At the r²SCAN+rVV10 level, Cu3Ga4Se8 (space group I-4m2, no. 119) shows a shear modulus of 26 GPa and a Young's modulus of 68 GPa.
At the r²SCAN+rVV10 level, Ba2Cu19Li9 (space group P-3m1, no. 164) shows a shear modulus of 21 GPa and a Young's modulus of 53 GPa.
According to r2SCAN meta-GGA, β-PdZn (space group P4/mmm, no. 123) has a shear modulus of 61 GPa and a Young's modulus of 162 GPa.
According to r2SCAN meta-GGA, GeLaO6Ta (space group P312, no. 149) has a shear modulus of 60 GPa and a Young's modulus of 158 GPa.
According to r2SCAN meta-GGA, CCo6NZn2 (space group P4/mmm, no. 123) has a shear modulus of 102 GPa and a Young's modulus of 265 GPa.
At the r2SCAN meta-GGA level, DyO3Sb (space group Pnma, no. 62) shows a shear modulus of 54 GPa and a Young's modulus of 140 GPa.
According to r²SCAN+U, CuO3Sr2 (space group Immm, no. 71) has a shear modulus of 61 GPa and a Young's modulus of 154 GPa.
According to r2SCAN meta-GGA, As2HfNi4 (space group P4_2/mnm, no. 136) has a shear modulus of 65 GPa and a Young's modulus of 175 GPa.
At the r²SCAN+rVV10 level, Ge (space group P2/m, no. 10) shows a shear modulus of 41 GPa and a Young's modulus of 104 GPa. Measurements on Ge (Fd-3m) find a shear modulus of 54.8 GPa and a Young's modulus of 129 GPa.
According to r2SCAN meta-GGA, Hf2InN (space group P6_3/mmc, no. 194) has a shear modulus of 97 GPa and a Young's modulus of 241 GPa.
At the r²SCAN+rVV10 level, Al2CsGa3Se9Te3Zn4 (space group P1, no. 1) shows a shear modulus of 23 GPa and a Young's modulus of 57 GPa.
According to r2SCAN meta-GGA, ordered Sn0.025Ge0.625Si0.35 (space group P-4, no. 81) has a shear modulus of 59 GPa and a Young's modulus of 142 GPa.